Calculated properties

At the r²SCAN + spin-orbit coupling level, wurtzite OZn [#186] (remark: The undoped crystal's own electrons and holes change the coefficient by 10 μV/K or more up to 10¹⁸ per cm³ at 900 K, and the second set's often at heavier doping and lower temperature too. Those values hang on the gap, and on giving electrons and holes the same relaxation time. r2SCAN usually makes a gap too narrow. HSE06 gives these bands a gap of 2.52 eV) shows a undoped Seebeck coefficient (900 K) of -544 μV/K.